Calculated properties

We ran HSE06 on Ta substituting for W (next to 4 Mo and 4 W) in NbW2Mo [F-43m] (site fraction 1/16) and found that its ΔE_sub is -0.20 eV.

We ran HSE06 on Al substituting for Hg in Cd2Hg2ZnS5 [F222] (site fraction 1/6) (remark: doubtful: it includes the strain energy of another functional's geometry) and found that its ΔE_sub is -1.19 eV.

When Ta substituting for Al in aluminum antimonide (site fraction 1/27) is calculated with PBEsol, the ΔE_sub is 3.15 eV.

We ran HSE06 on Al substituting for Pt in Mg2PtSn [P4/mmm] (site fraction 1/8) (remark: doubtful: it includes the strain energy of another functional's geometry) and found that its ΔE_sub is 2.16 eV.

We ran r2SCAN-L on Be substituting for Fe in L12 Ni3Fe [Pm-3m] (1 in 8) (remark: doubtful: it includes the strain energy of another functional's geometry) and found that its ΔE_sub is -0.34 eV.

When Ir substituting for Ru in Ru2NiAg [Cmmm] (site fraction 1/18) is calculated with PBEsol, the ΔE_sub is -0.20 eV.

We ran N12 on Si substituting for Al in Mo3Co3Al2 [R32] (1 in 8) (remark: doubtful: it includes the strain energy of another functional's geometry) and found that its ΔE_sub is -0.32 eV.

When P substituting for N in Ti2RhN [R-3m] (site fraction 1/7) is calculated with PBEsol, the ΔE_sub is 3.58 eV.

When Rh substituting for W in WP2 [Cmc21] (1 in 12) is calculated with r2SCAN, the ΔE_sub is 0.63 eV.

We ran MS-PBEl on V substituting for Ru in RuB [P-6m2] (1 in 18) (remark: doubtful: it includes the strain energy of another functional's geometry) and found that its ΔE_sub is 0.78 eV.

We ran TPSS on F substituting for O in RuO2 [P42/mnm] (1 in 16) (remark: doubtful: it includes the strain energy of another functional's geometry) and found that its ΔE_sub is -0.50 eV.

When Hg substituting for Zn in Ni6Zn2N [P4/mmm] (1 in 8) is calculated with r2SCAN, the ΔE_sub is 1.22 eV.

We ran r2SCAN on Ga substituting for B in Mg2BeRh5B2 [P4/mbm] (1 in 8) (remark: doubtful: it includes the strain energy of another functional's geometry) and found that its ΔE_sub is 1.50 eV.

When Cd substituting for Bi (site 3 of 4) in Bi4Sb2S2Te7 [P1] (site fraction 1/8) is calculated with vdW-DF-cx (remark: doubtful: it includes the strain energy of another functional's geometry), the ΔE_sub is 0.36 eV.

When S substituting for As in In4PAsSb2 [Amm2] (site fraction 1/4) is calculated with r2SCAN, the ΔE_sub is -0.01 eV.

When Li substituting for Ag (site 3 of 3) in AuAg5In2 [Pbam] (site fraction 1/20) is calculated with PBEsol, the ΔE_sub is -0.73 eV.

We ran HSE06 on Pb substituting for Al in In2AlPSb2 [I-4m2] (1 in 5) (remark: doubtful: it includes the strain energy of another functional's geometry) and found that its ΔE_sub is 1.59 eV.

We ran HSE06 on Cl substituting for Se (site 2 of 5) in Cd7ZnSe5Te3 [Pm] (site fraction 1/10) (remark: doubtful: it includes the strain energy of another functional's geometry) and found that its ΔE_sub is 0.83 eV.

We ran AM05 on a C substitutional (site 6 of 9) in silicon [P21/m] (site fraction 1/36) (remark: doubtful: it includes the strain energy of another functional's geometry) and found that its ΔE_sub is 1.62 eV.

We ran PBEsol on I substituting for Se (site 1 of 3) in BaYBSe4 [P21/m] (site fraction 1/16) and found that its ΔE_sub is 0.78 eV.

When Zn substituting for Al in B8 aluminum arsenide (site fraction 1/18) is calculated with PBEsol, the ΔE_sub is 0.82 eV.

We ran PET-OMat-S (machine-learned potential) on Br substituting for S (3-fold site) in Ag2Cr2SiS6 [C2/m] (site fraction 1/18) (remark: not the ground state) and found that its ΔE_sub is -0.16 eV.

We ran r2SCAN+rVV10 on Y substituting for Sr in BaSrMnO4 [I4mm] (site fraction 1/4) (remark: doubtful: it includes the strain energy of another functional's geometry) and found that its ΔE_sub is -1.82 eV.

We ran HSE06 on Mn substituting for Nb in fergusonite LuNbO4 [C2/c] (1 in 4) (remark: doubtful: two programs disagree under PBEsol) and found that its ΔE_sub is 6.54 eV.